Calculated properties

DFT-r2SCAN run on Li2TiO3 [C2/c] finished: calculated smallest valence-to-conduction band gap at the same k-point = 2.956 eV
HISS+SOC run on tetragonal InGa4As5 [I-4m2, No. 119], (100) facet, 6.1 Å thick film finished: calculated smallest valence-to-conduction band gap at the same k-point = 1.536 eV [measured: Ga0.8In0.2As (alloy, F-43m): band gap = 1.13 eV (film, 300 K, direct; epitaxial single crystal on (100) GaAs, n = 1e17-1e18 cm-3, electroreflectance)]